DFT results

Formula, Case, Theory, Remark, Shorter of the two reacting Si-O distances at the TS [angstrom], Longer reacting Si-O distance at the transition state [angstrom], Shortest of the 3 reacting Hf–O distances at the transition state [angstrom], "Longest reacting Hf–O bond distance in the transition-state structure, of 3 [angstrom]"
amorphous HfO2 surface with an OH density of 6.7 nm⁻², "reaction O-[C3H9Si]* + Hf(NO3)4 → O-Hf(NO3)3* + [C3H9Si]NO3 at a full inhibitor layer of (dimethylamino)trimethylsilane (bound by SiMe3(NMe2) + H* → SiC3H9* + C2H7N; 2.5 per nm²), less one molecule per cell,, 1.19 nm² cell", r2SCAN+rVV10, one patch of a glass that a learned potential made, 1.98, 2.14, 2.00, 2.40